Calculated properties

Within PBEsol, TiIrO$_4$ (Cmmm) is found to have an electronic density of states near the Fermi level (within about 0.4 eV) of 0.366 states/eV per atom.
Within PBE, Ga substituting for Si (next to 3 C and 1 Si) in Ge3Si3C2 (R3m) (1 in 12) is found to have an electronic density of states near the Fermi level (within about 0.4 eV) of 0.090 states/eV per atom.
TaNb$_3$AsP$_3$ (Pmm2) was studied in PBEsol (remark: doubtful: the average over energy may be far from the value at the Fermi level itself, and can even change the other way), where its electronic density of states near the Fermi level (within about 0.4 eV) equals 0.260 states/eV per atom.
Within PBE, Ni$_4$AgCuSn$_2$ (R$\bar{3}$m) is found to have an electronic density of states near the Fermi level (within about 0.4 eV) of 0.529 states/eV per atom.
Within PBEsol, Ga substituting for Al in MoAlB MAB phase (Cmcm) (1-in-10 replacement) is found to have an electronic density of states near the Fermi level (within about 0.4 eV) of 0.225 states/eV per atom.
Within r²SCAN, Cl substituting for C (next to 1 Nb, 4 Ta and 1 Ti) in Ta2Nb3TiC6 (Pm) (8.33% Cl) is found to have an electronic density of states near the Fermi level (within about 0.4 eV) of 0.303 states/eV per atom.
Ni substituting for Zn (14-fold site) in Y$_2$Zn$_{17}$ (R$\bar{3}$m) (Ni doping level: 5.88%) was studied in r²SCAN, where its electronic density of states near the Fermi level (within about 0.4 eV) equals 0.340 states/eV per atom.
Within RPBE, PbSnZnSe$_3$ (P3m1) is found to have an electronic density of states near the Fermi level (within about 0.4 eV) of 0.059 states/eV per atom.
Ba$_2$CuO$_2$Te (P4/mmm) was studied in PBE, where its electronic density of states near the Fermi level (within about 0.4 eV) equals 0.298 states/eV per atom.
Hf substituting for Zr (14-fold site) in Zr$_6$NiTe$_2$ (P$\bar{6}$2m) (Hf doping level: 8.33%) was studied in LDA, where its electronic density of states near the Fermi level (within about 0.4 eV) equals 0.715 states/eV per atom.
Within r²SCAN, Sb substituting for S (3-fold site) in Mo4AlS8 (I-4m2) (1 in 16) is found to have an electronic density of states near the Fermi level (within about 0.4 eV) of 0.371 states/eV per atom, a spin polarization near E$_F$ of -5.43 %, a net spin magnetic moment per cell of 1.048 μ_B and a max. atomic spin moment m$_s$ of 0.414 μ_B.
An Au substitutional in face-centered cubic palladium (1-in-27 replacement) was studied in revPBE (remark: doubtful), where its electronic density of states near the Fermi level (within about 0.4 eV) equals 1.516 states/eV per atom.
Within PBEsol, orthorhombic TiNiSi (Pnma) is found to have an electronic density of states near the Fermi level (within about 0.4 eV) of 0.553 states/eV per atom.
Nb2W2S6TeSe (Pm) was studied in vdW-DF-cx (remark: doubtful), where its electronic density of states near the Fermi level (within about 0.4 eV) equals 0.443 states/eV per atom.
Within r²SCAN, B1 silicon carbide (remark: doubtful) is found to have an electronic density of states near the Fermi level (within about 0.4 eV) of 0.088 states/eV per atom.
Hg substituting for Zn in ZnGeSb$_2$ (P$\bar{4}$m2) (1-in-8 replacement) was studied in PBE, where its electronic density of states near the Fermi level (within about 0.4 eV) equals 0.421 states/eV per atom.